[PBEsol] Y3GeN (space group Pm-3m, No. 221): enthalpy of formation = -1.1 eV per atom
[LAK] GaBSi4Sb2 (space group I-4, No. 82) (remark: doubtful: it includes the strain energy of another functional's geometry): enthalpy of formation = 0.2 eV per atom
[r2SCAN] Cu3In2Sn (space group Amm2, No. 38): enthalpy of formation = 0.2 eV per atom
[PBEsol] SrRh2S6 (space group P-31m, No. 162): enthalpy of formation = -0.6 eV per atom